Calculated properties

Formula  Symmetry  Method  Bandgap difference (lowest direct − fundamental, DD-r2SCANH) [eV]
ordered Mg0.25Zn0.75O  No. 8  DD-r²SCANH with spin-orbit coupling  0.00